Simulation summary

## InGaZnO4 in the amorphous phase, O atom (bonded to 1 In, 1 Ga and 1 Zn; 3.46 Å from the defect) at interstitial H (charge -1; as a hydroxyl; nearest metals Zn at 2.4 Å, Ga at 2.6 Å, In at 2.6 Å, In at 2.9 Å and Zn at 3.2 Å)
LAK on r2SCAN geometries results
remark: such values missed their lab check; a learned potential made the glass; it may ionize in a larger cell; metals trap two of the electrons, and in HSE06 such forms are almost never as stable as charge +1; includes a lasting rearrangement of the glass
electric quadrupole coupling constant C_Q of the O-17 nucleus: 5.25 MHz

## amorphous SiO2 surface with an OH density of 4.1 nm⁻², reaction O-H* + HfCp2Cl2 → O-Hf(C5H5)2Cl* + HCl (HfCp2Cl2 = dichlorobis(cyclopentadienyl)hafnium) at a full inhibitor layer of (dimethylamino)trimethylsilane (bound by SiMe3(NMe2) + H* → SiC3H9* + C2H7N; 2.8 per nm²), slab cell with a surface area of 1.45 nm²
rev-vdW-DF2//r2SCAN+rVV10 results
remark: not checked against measurements; one patch of a glass that a learned potential made; the slab has a lower form
E(adsorbed products) − E(separated reactants): 2.50 eV
reaction energy between isolated reactants and isolated products: 2.36 eV